First-principles data

orthorhombic Mg4N2HF in Imma, #74 was studied in PET-MAD-S 1.6 (machine-learned potential) (remark: doubtful: the cell and its end members may not have kept one structure), where its ΔH_mix relative to Mg2NF (Fd-3m) and Mg2NH (Fd-3m) equals 4.546 meV per atom. Within LC-ωPBE, rhombohedral Mg8N4H3F in R-3m, #166 (remark: doubtful: it includes the strain energy of another functional's geometry) is found to have a ΔH_mix relative to Mg2NF (Fd-3m) and Mg2NH (Fd-3m) of 3.032 meV per atom.